[r2SCAN+D4] InGaZnO4 (space group No. 160), -1.5% biaxial strain parallel to (11-20): electron effective mass = 0.23 m0; vs expt.: unstrained InGaZnO4 (amorphous): electron mass = 0.34 m_e
[optB88-vdW] InSeBr (space group No. 156): electron effective mass = 0.18 m0
[PBEsol] LiLaTi2O6 (space group No. 146): electron effective mass = 1.20 m0
[r2SCAN+rVV10] C4H8N10O8 (space group No. 2), at p = 1.5 GPa (remark: doubtful): electron effective mass = 4.21 m0
[r²SCAN] CaOF (space group No. 12), +3.6% biaxial strain parallel to (001): electron effective mass = 1.28 m0
[rev-vdW-DF2] AlBN2 (space group No. 25), at p = 8 GPa: electron effective mass = 0.57 m0
[r²SCAN] Fr4Mg2TeSe3 (space group No. 8): electron effective mass = 0.23 m0
[r²SCAN] TlInP2S6 (space group No. 4) (remark: doubtful): electron effective mass = 1.31 m0
[MGGAC] TeAsBr (space group No. 12): electron effective mass = 0.32 m0
[r2SCAN+D3(BJ)] CH7P7O4 (space group Pc): electron effective mass = 2.52 m0
[PBEsol] Cs3MoO3H3 (space group No. 146): electron effective mass = 1.08 m0
[LDA] Li2HgSiS3Se (space group No. 8): electron effective mass = 0.22 m0
[BEEF-vdW] HfTiS4 (space group C2/m): electron effective mass = 0.62 m0
[PBEsol] Ga4Al3InAs6P2 (space group Cm): electron effective mass = 0.12 m0
[HLE17] AgAl3P2Se2 (space group No. 115), keeping the AgAl3As2Se2 lattice: electron effective mass = 0.21 m0
[MVS] CsHgTlCl6 (space group P312): electron effective mass = 1.13 m0
[SG4] C6H18Si2S (space group No. 15): electron effective mass = 0.55 m0
[HSE06+D3] C13H12N2O2 (space group No. 2), +1.6% biaxial strain parallel to (001): electron effective mass = 7.81 m0
[r2SCAN+D3(BJ)] CH3Cl3Sn (space group No. 62), [001]–[010] shear strain: +1.2%: electron effective mass = 0.74 m0
[WC] TlNbF8 (space group No. 38): electron effective mass = 0.48 m0
[PBEsol] Sr2NiH4 (space group No. 139): electron effective mass = 0.36 m0
[HSE06] ScAl2GaN4 (space group Cmmm): electron effective mass = 0.51 m0
[TASK] C5H5NO3S (space group No. 14), at p = 6 GPa: electron effective mass = 1.69 m0
[r2SCAN+D3(BJ)] BI3 (space group No. 176), at p = 4 GPa: electron effective mass = 0.87 m0